{"formula": "Sr2Ca2MgZn3", "sg": "Fmmm", "xc": "HSE", "remark": "doubtful: it includes the strain energy of another functional's geometry", "enthalpy of formation [eV per atom]": -0.12}
{"formula": "monoclinic NbWB", "sg": "P2_1/m", "xc": "r²SCAN", "volume [Å3/atom]": 12.9}
{"formula": "tetragonal V8Co", "sg": "I4/mmm", "case": "(110) slab, 18.5 Å slab", "xc": "GAM", "remark": "doubtful: it includes the strain energy of another functional's geometry", "surface energy σ [J/m2]": 3.27}
{"formula": "CoSb2O3Br2", "case": "F substituting for O (site 2 of 2) in a sheet, 1 in 12", "xc": "r²SCAN", "remark": "not the ground state", "net spin magnetization integrated over the cell [μB]": 11, "highest spin moment of any atom [μB]": 2.519}
{"formula": "cubic MgScCuZn", "sg": "F-43m", "case": "neutral zinc antisite on the copper site, supercell size: 32 atoms, reference: pure elements", "xc": "vdW-DF2", "remark": "doubtful: it includes the strain energy of another functional's geometry", "energy of formation [eV]": -0.20}
{"formula": "Ag2ZnSiS4", "sg": "Pmn21", "case": "Ge substituting for Si, 1 in 4", "xc": "mBEEF", "remark": "doubtful: it includes the strain energy of another functional's geometry", "ΔE_sub [eV]": 1.03}
{"formula": "orthorhombic Sr3Pd", "sg": "Cmcm", "case": "substitutional hafnium on the strontium site (14-fold site), 1 out of 18", "xc": "HSE", "ΔE_sub [eV]": 2.07}
{"formula": "tetragonal AuNi5Te8", "sg": "I-4m2", "case": "substitutional platinum on the nickel site (4-fold site), 1 out of 10", "xc": "MS1", "DOS within ~0.4 eV of EF [states/eV per atom]": 0.550}
{"formula": "tetragonal indium monotelluride", "case": "substitutional hafnium on the indium site (10-fold site), 1 out of 16", "xc": "GGA-PBEsol", "remark": "doubtful: the cell's symmetry or starting geometry may have kept it from a lower structure", "ΔE_sub [eV]": 0.15}
{"formula": "In3GaAl4As8", "sg": "Pm", "case": "B substituting for Al (site 2 of 4), 12.5% B", "xc": "HSE", "lattice parameter a [Å]": 8.176, "cell length b [Å]": 4.086, "c lattice constant [Å]": 12.24, "average distance from the impurity site to the 4 nearest atoms [Å]": 2.173, "volume change per atom [%]": -3.025}
{"formula": "rhombohedral Ti3MoC4", "sg": "R-3m", "xc": "MACE-MPA-0 (machine-learned potential)", "volume [Å3/atom]": 10.2}
{"formula": "tetragonal Sc4TiSb5", "sg": "I4/mmm", "case": "(100) slab, 8.1 Å slab", "xc": "r2SCAN+D3(BJ)-ATM+SOC", "work function Φ [eV]": 4.14}
{"formula": "cubic Hf2C", "sg": "Fd-3m", "case": "(110) slab, 8.1 Å slab", "xc": "r2SCAN+SOC", "remark": "doubtful: it includes the strain energy of another functional's geometry", "surface energy σ [J/m2]": 3.05}
{"formula": "Nb2Pt", "case": "(101) film, about 12 Å thick, with Ta for the outermost Nb", "xc": "HSE12s", "DOS within ~0.2 eV of EF [states/eV per atom]": 0.850}
{"formula": "cubic CoFe", "sg": "Pm-3m", "case": "(110) slab, 9.9 Å slab", "xc": "HSE", "work function Φ [eV]": 4.72}
{"formula": "orthorhombic RbKC2", "sg": "Pnma", "case": "(010) slab, 8.6 Å slab", "xc": "r²SCAN", "ionization potential (IP) [eV]": 3.69}
{"formula": "triclinic Be3Cd12As2Se13", "sg": "P1", "case": "dopants close together", "xc": "r²SCAN", "d_min(As–As) [Å]": 2.642}
{"formula": "rhombohedral germanium selenide (GeSe)", "sg": "R-3m", "case": "free-standing 2D crystal, 3-layer", "xc": "r2SCAN+rVV10", "electron effective mass m* [mₑ]": 0.28}
{"formula": "orthorhombic Sc4S3", "sg": "Cmmm", "xc": "GGA-PBEsol", "DOS within ~0.4 eV of EF [states/eV per atom]": 0.517}
{"formula": "orthorhombic NdRu2CP", "sg": "Cmcm", "xc": "r²SCAN", "remark": "doubtful: it includes the strain energy of another functional's geometry", "enthalpy of formation [eV per atom]": -0.76}
{"formula": "tetragonal FeCo2Pt", "sg": "P4/mmm", "xc": "r²SCAN", "DOS within ~0.4 eV of EF [states/eV per atom]": 0.709, "electron spin polarization in an energy window around EF [%]": -66.76, "highest spin moment of any atom [μB]": 3.176}
{"formula": "Rb4KH5", "sg": "R-3m", "case": "neutral Rb vacancy (site 2 of 2), 40-atom cell, from the pure elements", "xc": "r²SCAN", "energy of formation [eV]": 3.27}
{"formula": "orthorhombic PtCuAl6", "sg": "Pmmm", "xc": "GGA-PBEsol", "DOS within ~0.4 eV of EF [states/eV per atom]": 0.358}
{"formula": "rhombohedral CaCr2HfO6", "sg": "R3", "xc": "vdW-DF", "highest spin moment of any atom [μB]": 2.556}